Q: What does r²SCAN give for a (11-20) film of SrIrNiZn (about 8 Å thick, with Co for the outermost Ir)?
A: The density of states within about 0.2 eV of the Fermi energy is 0.579 states/eV per atom, the DOS spin polarization near E$_F$ is -23.00 % and the max. atomic spin moment m$_s$ is 2.016 Bohr magnetons.

Task: estimate the PBEsol result for the (101) surface of Ti4Mo (I4/m) (8.7 Å film).
Answer: density of states within about 0.2 eV of the Fermi energy 1.371 states/eV per atom